Simulation summary

r²SCAN+SOC predicts that the (010) surface of Ag6ZnGa5 [C2/m] (13.1 Å film) (remark: doubtful: it includes the strain energy of another functional's geometry) has a surface formation energy of 0.73 J/m2. SevenNet-l3i5 (machine-learned potential) gives CoFe2Se4(010) surface [C2/m, monoclinic] (film thickness 6.9 Å) a surface formation energy of 0.50 J/m2. PET-OMAD-S (machine-learned potential) predicts that La5YAs6(010) surface [C2/m, monoclinic] (film thickness 12.8 Å) has a surface formation energy of 0.89 J/m2. LDA gives SrAuAs(11-20) surface [P6_3/mmc, hexagonal] (film thickness 8.9 Å) (remark: doubtful: it includes the strain energy of another functional's geometry) a surface formation energy of 1.05 J/m2. HSE06 gives Ti2WSi2(101) surface [P4/mbm, tetragonal] (film thickness 10.6 Å) (remark: doubtful: it includes the strain energy of another functional's geometry) a surface formation energy of 2.74 J/m2. EAM (force field) predicts that Ti6CoCu5(001) surface [C2/m, monoclinic] (film thickness 6.3 Å) has a surface formation energy of 1.58 J/m2. HSE12s predicts that Ca3Mg2In3(010) surface [Immm, orthorhombic] (film thickness 9.8 Å) (remark: doubtful: it includes the strain energy of another functional's geometry) has a surface formation energy of 0.58 J/m2. MACE-MPA-0 (machine-learned potential) gives Ta3MoN4(110) surface [P2/m, monoclinic] (film thickness 12.5 Å) a surface formation energy of 1.94 J/m2. HISS predicts that yttrium selenide fluoride(11-20) surface [P6_3/mmc, hexagonal] (film thickness 3.9 Å) (remark: doubtful: it includes the strain energy of another functional's geometry) has a surface formation energy of 0.30 J/m2. PBEsol gives Sc2Ti2Sn2O(100) surface [I4/mmm, tetragonal] (film thickness 10.3 Å) a surface formation energy of 1.53 J/m2. r2SCAN gives Li2CaBr4(110) surface [C2/m, monoclinic] (film thickness 8.1 Å) a surface formation energy of 0.25 J/m2. PBEsol predicts that MnAlB(010) surface [C2/m, monoclinic] (film thickness 7.3 Å) has a surface formation energy of 2.68 J/m2.